Formula, Case, Method, Remark, Net spin moment (charge state -2) [μB], "Shortest distance across the vacancy, Si-Si (charge state -2) [Å]"
a Si vacancy near the interface of SiO2 on Si(110), "8.6 Å into the Si from interface 1, at a site bonded to 4 Si", HSE06, one site in one model, 0.00, 2.59